Task: estimate the HSE result for the Si_Hf–W_Hf complex in m-HfO2 (charge -1, spin 1/2, about C1 symmetry, nucleus: O with 1 W at 2.06 Å and 2 Hf at 2.09 to 2.14 Å, 2.06 Å from the atom with the most spin) (remark: may be spin-contaminated).
Answer: oxygen-17 hyperfine interaction tensor eigenvalue closest to zero 42.3 MHz, principal component of A(¹⁷O) with the second-largest magnitude 46.8 MHz, ¹⁷O A-tensor eigenvalue of largest magnitude 64.3 MHz and core-polarisation term of the isotropic ¹⁷O HFCC 1.41 MHz

Task: estimate the r2SCAN+rVV10 result for the etch step (*Ge)3GeF + NH3(g) → (*Ge)3Ge(NH2) + HF(g) (NH3 replacing F) on Ge(111) with every top Ge atom bearing a single F (1.25 nm² surface cell) (remark: the saddle may be that of another motion).
Answer: zero-point correction to the activation barrier (from an intermediate) -0.09 eV and zero-point correction to the apparent activation barrier, measured from the separated reactants 0.05 eV

Task: estimate the collision theory for hard spheres 5 Å across result for the gas-phase ligand exchange RuF5 + BCl3 → RuClF4 + BCl2F (remark: not checked against measurements; no saddle was found, and the real rate may be far lower).
Answer: log10 rate constant (upper bound, cm3 molecule-1 s-1, 100 °C, high-P limit) -9.6, log10 rate constant (upper bound, cm3 molecule-1 s-1, 200 °C, high-P limit) -9.5, log10 rate constant (upper bound, cm3 molecule-1 s-1, 300 °C, high-P limit) -9.5 and log10 rate constant (upper bound, cm3 molecule-1 s-1, 400 °C, high-P limit) -9.5

Task: estimate the r²SCAN result for an O atom (bonded to 2 In and 2 Zn at 2.00 to 2.22 Å) (the higher in coupling of 2 such) in amorphous In-Zn oxide (In:Zn = 1:2) (defect-free, quenched sample 7) (remark: such values missed their lab check; a learned potential made the glass).
Answer: C_Q(¹⁷O) 2.63 MHz and asymmetry parameter η of the electric field gradient tensor 0.70

Q: What does ωB97M-V/SMD//B3LYP-D4 give for the first intermediate in the aqueous cleavage of the Si-O bond of Si(OH)3-OPO(OH)2 (a cluster model of phosphosilicate glass) by H2F3⁻ (3 further explicit waters, etchant at 1 mol/L, associative path; at this point: adduct)?
A: The bond order (Wiberg) of the Si–O linkage to the departing fragment is 0.62, the IAO atomic charge at the Si centre is 1.93 e, the IAO-derived partial atomic charge on the O being displaced is -0.98 e and the Si-F WBO (newly formed bond) is 0.50.

Task: estimate the r2SCAN+rVV10 with HSE06 band edges result for Si on S's site in Ge4SeS3 (P-1) (an ordered alloy, on the 2i site with 3 Ge neighbours at a mean 2.44 Å, with the pure elements as reservoirs) (remark: not checked against measurements).
Answer: midgap formation energy 2.37 eV and equilibrium charge state for a mid-gap Fermi level -2 e

Task: estimate the GGA-PBEsol result for Si-substituted Ti site in an a-HfO2 layer stack contacted by TiN(001) electrodes (outermost electrode layer at interface 1, site coordinated by 5 N + 1 O, 8.6×10¹³ cm⁻²) (remark: one site in one model; only its sign was checked against measurements).
Answer: electron Schottky barrier shift (positive if the effective work function rises) -0.07 eV

Task: estimate the rev-vdW-DF2//r2SCAN+rVV10 result for the reaction F(g) → F(surface) on initially bare Au(100), after adsorbing 5.9 F per nm² (1.34 nm² cell) (remark: r2SCAN+rVV10 missed its lab check).
Answer: average reaction energy from zero to this coverage -3.04 eV

Q: What does rev-vdW-DF2 give for a parallel bilayer of GaSe-type AlS on GaS in AbbA CaaC stacking (site letters run upward, cations lowercase and anions uppercase, layers constrained to equal in-plane lattice constants) (remark: not checked against measurements)?
A: The total energy minus that of the AbbA BccB stacking sequence is -0.51 meV per unit cell, the interlayer spacing d (between the facing atomic planes) is 3.152 Å, the out-of-plane potential difference (top minus bottom, in vacuum) is 30.3 mV, the rigid-layer shear mode frequency is 18.4 cm^-1 and the out-of-plane rigid-layer mode frequency is 35.3 cm^-1.

Task: estimate the HSE06 (partly with r2SCAN force constants) + T-matrix and Boltzmann transport result for W_Ge in zinc-blende GeSi (modeled as ordered, q = -2 defects at 1E20/cm³, no phonon scattering by electrons or holes) (remark: the same calculation in r2SCAN missed its lab check on dopants that give free carriers; from a small supercell, whose images affect the defect strongly; the real, disordered material conducts heat much less well).
Answer: mean defect scattering rate of 0.5 THz phonons 0.043 ns⁻¹, mean defect scattering rate of 1 THz phonons 0.79 ns⁻¹, mean defect scattering rate of 1.5 THz phonons 6.0 ns⁻¹, mean defect scattering rate of 2 THz phonons 63 ns⁻¹, mean defect scattering rate of 3 THz phonons 130 ns⁻¹ and mean defect scattering rate of 4 THz phonons 72 ns⁻¹

Task: estimate the HISS result for the Li_Zn–N_O complex in InGaZnO4 (P2/m, no. 10) (with an ordered cation distribution, O site with local environment 2 Ga + 2 Zn, mean neighbour distance 2.03 Å, net spin moment 1 μB when the charge is +3 and 2 μB when it is +2, in a metastable geometry when it is +3) (remark: it has rearranged away from the named sites; one charge is never the lowest (negative U); this method missed its lab check).
Answer: transition level ε(+3/+2) measured from the VBM 0.37 eV and transition level ε(+3/+2) measured down from the CBM 3.68 eV

Task: estimate the PBEsol on r2SCAN geometries result for interstitial Si (Si_i) diffusion in Ta2AlC (P6_3/mmc, no. 194) (remark: not checked against measurements).
Answer: barrier to migration parallel to the (001) plane 0.39 eV, upper-bound activation energy for migration in three dimensions 7.31 eV and highest saddle-point energy along the Si diffusion path relative to bulk Si 2.06 eV

Q: What does harmonic transition-state theory on rev-vdW-DF2 give for the reaction Ru(EtCp)(dmpd)* → Ru(dmpd)* + (EtCp)* on Ru(0001) precovered with 7.5 CO per nm² (1.59 nm² cell, dmpd: 2,4-dimethylpentadienyl) (remark: this method missed its lab check on clean surfaces' barriers; a lower path may have been missed; the saddle is mainly another motion than the bond's breaking; may be too fast, as any rise to the separated fragments isn't counted)?
A: The lg(k_fwd/s⁻¹) at 200 °C is 3.5, the lg(k_fwd/s⁻¹) at 300 °C is 5.1 and the lg(k_fwd/s⁻¹) at 400 °C is 6.3.

Task: estimate the rev-vdW-DF2 result for the reaction AlH(hfac)* → Al(hfac)* + H* on Ir(111) (hfac: hexafluoroacetylacetonate) (remark: this method missed its lab check; a bond is so stretched that an adsorbate may be little more than its pieces; no saddle was found on the path).
Answer: forward barrier on the proposed reaction coordinate, measured from the adsorbed reactant 0.11 eV

Q: What does RPBE//rev-vdW-DF2 give for MoBr4 at Si-terminated MoSi2(112) (tetragonal polymorph) precovered by 6.5 CH3 per nm² (surface cell area 1.24 nm²) (remark: the same calculation in rev-vdW-DF2 missed its lab check on clean surfaces; the surface itself rearranges; the layer rearranges into a higher form than its reference, and a lower one may exist; an adsorbed state may be short-lived; the layer has a lower arrangement that the search missed; may include a further rebuilding of the surface)?
A: The adsorption energy E_ads (negative = bound) is 0.71 eV.

Task: estimate the harmonic transition-state theory on optB88-vdW//rev-vdW-DF2 result for decomposition of SiHCl3* to SiHCl2* + Cl* on Ni/Si-terminated NiSi(111) preloaded with 6.9 Cl/nm² (surface cell area 1.16 nm²) (remark: the same calculation in rev-vdW-DF2 missed its lab check on clean surfaces' barriers; the layer rearranges into a higher form than its reference, and a lower one may exist).
Answer: lg(k_fwd/s⁻¹) at 200 °C -10.1, lg(k_fwd/s⁻¹) at 300 °C -6.3, lg(k_fwd/s⁻¹) at 400 °C -3.7, log10 of the reverse reaction rate per site in s⁻¹ at unit coverages and 300 °C -1.4 and base-10 logarithm of the reaction probability per incident gas molecule at 300 °C, if not blocked by the layer -18.1

Q: What does TASK on r2SCAN geometries give for Sn-doped InSb (F-43m, 4.5×10²⁰ cm⁻³, 3.12% of Sb sites substituted) (periodically arranged neutral impurities, cell dimensions from r2SCAN+rVV10 for the undoped crystal, no spin-orbit interaction) (remark: not checked against measurements)?
A: The Fermi-surface band velocity as a fraction of the undoped band's, corrected for folding by the dopant superlattice is 1.01, the unfolded spectral weight at the Fermi wave vector k_F is 90 %, the Sn character of the band at the Fermi surface is 5.9 % and the projected weight of the undoped band on the atom to be replaced, at the Fermi surface is 2.5 %.

Task: estimate the r2SCAN+rVV10 result for the reaction Ta-O + H2S → Ta-SH + H-O of one molecule with one Ta-O bond in amorphous phase of Ta2O5 (in the pre-reactive complex for attack at Ta in 6-fold O coordination, at a typical 2.02 Å bond to a leaving O that links 2 Ta at an angle of 167°) (remark: a learned potential made the glass; other bonds change too).
Answer: attacked-Ta Bader charge 2.99 e, q_Bader(leaving O) -1.12 e, QTAIM charge of the molecule's S atom 0.04 e and Bader effective charge of the H atom that undergoes transfer -0.03 e

Task: estimate the HSE result for Pb on Si's site in beta-Si3N4 (P63/m) (charge -1, spin 1/2, about Cs symmetry, nucleus: Si with 4 N at 1.66 to 1.77 Å, 3.08 Å from the atom with the most spin, mean of 2 alike) (remark: this charge is never the stable one; the isotropic part lacks core polarization).
Answer: isotropic hyperfine constant a(²⁹Si) 5.38 MHz and anisotropic ²⁹Si hyperfine constant b (A∥ = a + 2b) -1.22 MHz

Task: estimate the r²SCAN result for an O atom (bonded to 1 In and 2 Ga; to 3 Ga without the defect; 3.64 Å from the defect) at interstitial H (charge -1; as a hydroxyl; nearest metals Ga at 2.4 Å, In at 2.6 Å, Ga at 2.7 Å, Ga at 2.8 Å and Ga at 3.1 Å) in amorphous In-Ga oxide (In:Ga = 1:2) (remark: such values missed their lab check; a learned potential made the glass; metals trap two of the electrons, and in HSE06 such forms are almost never as stable as charge +1; includes a lasting rearrangement of the glass).
Answer: C_Q(¹⁷O) -4.47 MHz and asymmetry parameter η of the electric field gradient tensor 0.70

Q: What does ωB97X-D3(BJ) give for the product complex of the gas-phase ligand exchange Mo(C2H5)Cl3 + Zn(C2H5)2 → Mo(C2H5)2Cl2 + Zn(C2H5)Cl (triplet)?
A: The r_Mo–Cl (bond cleaved in the reaction) is 2.55 Å, the bond order (Mayer) of the Mo–Cl bond broken on going from reactants to products is 0.51, the r_Zn–C (bond cleaved in the reaction) is 4.87 Å, the bond order (Mayer) of the Zn–C bond broken on going from reactants to products is 0.00, the separation of the molybdenum and carbon atoms between which the reaction forms a bond is 2.09 Å and the Mo-C Mayer bond order (bond formed by the reaction) is 0.99.

Q: What does r2SCAN ΔSCF on r2SCAN+rVV10 geometries give for an N atom (bonded to 2 C and Sn; one of 2 alike) of intact adsorbed Sn(NMe2)4 on dried amorphous SiO2 substrate with exposed, strained silicon sites and 1.4 × 10¹⁴ free OH groups per cm² (surface coverage 0.69 nm⁻²) (remark: its lab check passed, but had no case like this; one small patch, and a learned potential made the glass; the surface is metastable, as it has a lower form)?
A: The binding energy E_b of the nitrogen 1s level with respect to the vacuum level of the surface without adsorbates (calibrated to one measured line) is 404.33 eV.

Q: What does r²SCAN give for an O atom (bonded to 4 In at 2.10 to 2.19 Å) in amorphous In-Ga-Zn-O (In:Ga:Zn = 3:1:1) (defect-free, melt-quenched sample 5) (remark: such values missed their lab check; a learned potential made the glass)?
A: The C_Q(¹⁷O) is -1.34 MHz and the asymmetry parameter η of the electric field gradient tensor is 0.63.

Task: estimate the DD-r2SCAN result for a Re atom occupying a Sn lattice site in tetragonal rutile SnO₂ (spin magnetic moments of 1 and 2 μB in charge states +2 and +1, respectively).
Answer: transition level ε(+2/+1) measured from the VBM 2.12 eV and transition level ε(+2/+1) measured down from the CBM 1.87 eV

Task: estimate the r2SCAN on HSE06 geometries result for a substitutional vanadium impurity at the Al site in sapphire (Al2O3) (charge 0, spin 1, about C3 symmetry, nucleus: O with 4 Al at 1.85 to 1.97 Å, 3.89 Å from the atom with the most spin, mean of 3 alike) (remark: in a test radical the isotropic part was over 25% off the all-electron value).
Answer: isotropic hyperfine parameter a for ¹⁷O -0.47 MHz and anisotropic part b of the ¹⁷O hyperfine interaction (A∥ = a_iso + 2b) -0.21 MHz

Task: estimate the r²SCAN result for wurtzite Al0.67Sc0.33N with Ca on 4.17% of the cation sites and Hf on 4.17% of the cation sites (stress-free, one quasi-random Al28Sc16Hf2Ca2N48 cell, uniform polarization reversal through the layered hexagonal structure) (remark: the same calculation in r2SCAN+rVV10 missed its lab check; real films switch at far lower fields).
Answer: ideal coercive field from the steepest point of the switching energy profile, forward 11.2 MV/cm and intrinsic E_c from the steepest slope of the path (backward) 10.2 MV/cm

Q: What does r2SCAN + Landauer transport give for the (30-34)[1-210] STGB in hcp Zr (remark: this method missed its lab check)?
A: The specific resistance (resistance × area) is 3.01 fΩ m², the average reflection probability R is 61.2 % and the area-normalized Landauer conductance is 0.2030 ×10¹⁵ S/m².

Q: What does LC-ωPBE-D3(BJ)/SMD//B3LYP-D4 give for the oxidation of the Ge-Ge bond in the GeH(GeH3)(OH)-GeH3 cluster (a model for germanium) by H2O2 in the presence of HCl in aqueous medium (microsolvated by 3 additional waters, 1 M etchant with its components preassociated, oxidation via a stepwise route) (remark: this method missed its lab check; no saddle was found, so a constrained structure stands in for it)?
A: The Gibbs free energy of the first transition state (Ge-O bond formation) relative to the separated reactants at 25 °C is 13.4 kJ mol⁻¹.

Q: What does binary-encounter-Bethe (BEB) theory on Hartree-Fock orbitals with an ωB97M-V threshold give for gaseous Rh(hfac)(CO) (name: carbonyl(hexafluoroacetylacetonato)rhodium) (remark: not checked against measurements)?
A: The σ_ion (total, electron impact, 10 eV) is 0.155 Å², the σ_ion (total, electron impact, 12 eV) is 0.617 Å², the σ_ion (total, electron impact, 15 eV) is 1.75 Å² and the σ_ion (total, electron impact, 20 eV) is 4.28 Å².

Q: What does CCSD(T)//ωB97X-D3(BJ) give for gas-phase negative ion formation via e⁻ + ReOF5 → ReOF4 + F⁻ (remark: not checked against measurements; some of this molecule's thresholds have a large triples correction)?
A: The reaction threshold energy from thermochemistry at 0 K is -0.58 eV.

Q: What does PBEsol on HSE06 geometries give for Hf on Al's site next to Hf on Al's site in wurtzite AlN (P63mc) (charge -1, spin 1/2, about Cs symmetry, nucleus: N with 2 Al at 1.77 to 1.83 Å and 2 Hf at 2.09 Å, 2.09 Å from the atom with the most spin)?
A: The ¹⁴N isotropic hyperfine coupling constant is -0.13 MHz, the ¹⁴N anisotropic hyperfine constant b (A∥ = a + 2b) is 1.73 MHz and the N↑ − N↓ in the atom's Voronoi cell is 0.049 electrons.

Q: What does r2SCAN ΔSCF on r2SCAN+rVV10 geometries give for a C atom (bonded to H and 2 C; one of 4 alike) of intact adsorbed benzotriazole on clean anatase-TiO2(101) slab (surface coverage 0.86 nm⁻²) (remark: not checked against measurements)?
A: The core-level C 1s binding-energy shift (relative to C bonded to H and 2 C in gaseous benzotriazole, a mean over 4 such atoms) is -0.16 eV, the initial-state part of the C 1s shift (relative to C bonded to H and 2 C in gaseous benzotriazole, a mean over 4 such atoms) is 0.77 eV and the final-state (screening) part of the C 1s shift (relative to C bonded to H and 2 C in gaseous benzotriazole, a mean over 4 such atoms) is -0.93 eV.